First-principles data

SG4 run on PbZn4S2Se3 (R3m) finished: mean electron effective mass = 0.94 m_e
HSE12 run on CsRb5Cl2Br4 (C2/m) finished: mean electron effective mass = 0.39 m_e
rSCAN run on AlB3P3As (Pm) finished: mean electron effective mass = 0.35 m_e
HSE06 run on Ga5Al3P8 (R3m) finished: mean electron effective mass = 0.38 m_e